DFT results

[PBEsol] Li5SbO5 (space group C2/m), +1.5% uniaxial strain along [001]: static relative permittivity = 12.2